At the B3LYP-D4/C-PCM with 12 explicit outer waters level, Sn(C2H3O2)(OH)5²⁻ (aq) (octahedral, singlet, ligand bound by 1 carboxyl O; ligand, in any protonation state: acetate) shows an average distance from tin to the coordinated carboxyl oxygen of 2.189 Å, an average Sn–O distance to the hydroxo ligands of 2.077 Å, a number of hydrogen bonds donated to outer-sphere water molecules of 4 and a total number of HBs accepted from the outer solvating waters of 10.